Calculated properties

Formula & Space group & Functional & Computed smallest direct gap [eV] \\
\hline
Fr2SnCl4 & I4/mmm, tetragonal & r2SCAN+SOC & 1.588 \\